Simulation summary

Compound  Space group  Theory  Lowest ω$_{opt}$(Γ) (< 0 if imaginary) [cm⁻¹]
NbPt2Al3  Pmc21  DFT-PBE  37.82